DFT results

PBEsol gives WRuCu2 (Ama2) a lowest zone-center optical phonon frequency (negative if imaginary) of 85.14 cm^-1, an electron-phonon mass enhancement parameter λ of 0.552 and a mean free path of electrons at 300 K of 3.739 nm.
r2SCAN predicts that Hf5Cd (P4/mmm) has a density of states within about 0.4 eV of the Fermi energy of 1.019 states/eV per atom and a highest Gamma-point phonon wavenumber of the calculated cell of 147.6 cm^-1.